DFT results

At the DFT (r2SCAN) level, Be on Ga's site next to Ga on Sb's site in zinc-blende GaSb (F-43m) shows a lowest energy found at a separation of 5.09 Å relative to the nearest-neighbor pair (charge state -3) of -0.52 eV. At the DFT (r2SCAN) level, a vacant N site next to an In-for-Ga substitution in wurtzite GaN (P6_3mc, hexagonal) shows a lowest energy found at a separation of 3.23 Å relative to the nearest-neighbor pair (charge state +3) of 0.01 eV, a lowest energy found at a separation of 3.73 Å relative to the nearest-neighbor pair (charge state +3) of 0.04 eV, a lowest energy found at a separation of 3.74 Å relative to the nearest-neighbor pair (charge state +3) of 0.06 eV and a lowest energy found at a separation of 4.54 Å relative to the nearest-neighbor pair (charge state +3) of 0.14 eV. At the DFT (r2SCAN) level, a Zn-for-Ga substitution next to a N-for-O substitution in monoclinic Ga2O3 shows a lowest energy found at a separation of 3.64 Å relative to the nearest-neighbor pair (charge state -2) of -0.31 eV. At the DFT (r2SCAN) level, Al on Zr's site next to Ca on Zr's site in monoclinic ZrO2 (P21/c) shows a lowest energy found at a separation of 4.56 Å relative to the nearest-neighbor pair (charge state -3) of 0.24 eV. According to DFT (r2SCAN), a Zn-for-Ga substitution next to a Te-for-P substitution in zinc-blende GaP has a lowest energy found at a separation of 4.52 Å relative to the nearest-neighbor pair (charge state 0) of 0.23 eV. According to DFT (r2SCAN), a Ge-for-In substitution next to a F-for-O substitution in bixbyite In2O3 has a lowest energy found at a separation of 3.83 Å relative to the nearest-neighbor pair (charge state +2) of 0.32 eV, a lowest energy found at a separation of 4.03 Å relative to the nearest-neighbor pair (charge state +2) of 0.30 eV, a lowest energy found at a separation of 4.28 Å relative to the nearest-neighbor pair (charge state +2) of 0.27 eV, a lowest energy found at a separation of 4.3 Å relative to the nearest-neighbor pair (charge state +2) of 0.25 eV, a lowest energy found at a separation of 4.31 Å relative to the nearest-neighbor pair (charge state +2) of 0.31 eV and a lowest energy found at a separation of 4.34 Å relative to the nearest-neighbor pair (charge state +2) of 0.32 eV. At the DFT (r2SCAN) level, a Mg-for-Si substitution next to a F-for-C substitution in 4H-SiC shows a lowest energy found at a separation of 3.61 Å relative to the nearest-neighbor pair (charge state +1) of 1.82 eV. At the DFT (r2SCAN) level, C on N's site next to Ca on Al's site in wurtzite AlN (P63mc) shows a lowest energy found at a separation of 3.08 Å relative to the nearest-neighbor pair (charge state -2) of -0.82 eV, a lowest energy found at a separation of 3.64 Å relative to the nearest-neighbor pair (charge state -2) of -0.60 eV and a lowest energy found at a separation of 4.37 Å relative to the nearest-neighbor pair (charge state -2) of -0.44 eV. At the DFT (r2SCAN) level, Cl on S's site next to Ta on W's site in 2H-WS2 (P63/mmc) shows a lowest energy found at a separation of 3.96 Å relative to the nearest-neighbor pair (charge state 0) of 0.29 eV, a lowest energy found at a separation of 4.6 Å relative to the nearest-neighbor pair (charge state 0) of 0.53 eV and a lowest energy found at a separation of 5.06 Å relative to the nearest-neighbor pair (charge state 0) of 0.31 eV. According to DFT (r2SCAN), a vacant O site next to a F-for-O substitution in A-La2O3 has a lowest energy found at a separation of 4.56 Å relative to the nearest-neighbor pair (charge state +3) of -0.17 eV and a lowest energy found at a separation of 5.04 Å relative to the nearest-neighbor pair (charge state +3) of 0.00 eV. At the DFT (r2SCAN) level, a vacant O site next to a Lu-for-Hf substitution in monoclinic HfO2 (P2_1/c, monoclinic) shows a lowest energy found at a separation of 4.87 Å relative to the nearest-neighbor pair (charge state +1) of 0.43 eV and a lowest energy found at a separation of 4.98 Å relative to the nearest-neighbor pair (charge state +1) of 0.42 eV. According to DFT (r2SCAN), a Hf-for-Al substitution next to a F-for-O substitution in α-Al2O3 (R-3c, rhombohedral) has a lowest energy found at a separation of 3.22 Å relative to the nearest-neighbor pair (charge state +2) of -0.18 eV, a lowest energy found at a separation of 3.43 Å relative to the nearest-neighbor pair (charge state +2) of -0.19 eV, a lowest energy found at a separation of 3.56 Å relative to the nearest-neighbor pair (charge state +2) of -0.20 eV, a lowest energy found at a separation of 3.86 Å relative to the nearest-neighbor pair (charge state +2) of -0.19 eV, a lowest energy found at a separation of 4.16 Å relative to the nearest-neighbor pair (charge state +2) of -0.25 eV and a lowest energy found at a separation of 4.33 Å relative to the nearest-neighbor pair (charge state +2) of -0.26 eV. At the DFT (r2SCAN) level, a Si-for-In substitution next to a Be-for-In substitution in zinc-blende InP (F-43m, cubic) shows a lowest energy found at a separation of 5.91 Å relative to the nearest-neighbor pair (charge state 0) of -0.03 eV. According to DFT (r2SCAN), a N-for-O substitution next to a F-for-O substitution in tetragonal rutile SnO2 has a lowest energy found at a separation of 4.12 Å relative to the nearest-neighbor pair (charge state 0) of 0.35 eV, a lowest energy found at a separation of 4.13 Å relative to the nearest-neighbor pair (charge state 0) of 0.33 eV, a lowest energy found at a separation of 4.71 Å relative to the nearest-neighbor pair (charge state 0) of 0.43 eV and a lowest energy found at a separation of 4.76 Å relative to the nearest-neighbor pair (charge state 0) of 0.41 eV. According to DFT (r2SCAN), As on Si's site next to Sb on Si's site in diamond cubic Si (Fd-3m) has a lowest energy found at a separation of 3.85 Å relative to the nearest-neighbor pair (charge state +2) of -0.22 eV, a lowest energy found at a separation of 4.52 Å relative to the nearest-neighbor pair (charge state +2) of -0.27 eV and a lowest energy found at a separation of 5.45 Å relative to the nearest-neighbor pair (charge state +2) of -0.31 eV. At the DFT (r2SCAN) level, a vacant S site next to a F-for-S substitution in molybdenite (MoS2) (P6_3/mmc, hexagonal) (remark: F_S–v_S(+1) has its parts in two layers) shows a lowest energy found at a separation of 4.44 Å relative to the nearest-neighbor pair (charge state +1) of 0.08 eV and a lowest energy found at a separation of 4.77 Å relative to the nearest-neighbor pair (charge state +1) of 0.02 eV.